Calculated properties

Ag12AlSn3 (P4/mmm)
functional: r2SCAN
Ag 4d PDOS per atom integrated over occupied states: 9.8
silver 4d band centre (filled states only, Fermi level at zero): -5.08 eV
Al 3p PDOS per atom integrated over occupied states: 2.5
aluminum 3p band centre (filled states only, Fermi level at zero): -3.46 eV
Sn 5s PDOS per atom integrated over occupied states: 1.7
tin 5s band centre (filled states only, Fermi level at zero): -7.44 eV

CsYSnTe3 (P21/m)
functional: r²SCAN+rVV10
tin electric field gradient (Vzz): -9.13 ×10²¹ V/m²
EFG asymmetry (Sn): 0.41

C18H26CuN4O4 (P-1)
functional: r²SCAN+rVV10
copper electric field gradient (Vzz): -6.23 ×10²¹ V/m²
EFG asymmetry (Cu): 0.37
magnitude of the Cu quadrupole coupling constant: 33.1 MHz
frequency of the uppermost Cu NQR line: 17.0 MHz

Au5In3 (Cmmm)
functional: r2SCAN
mean atomic volume: 19.3 A^3/atom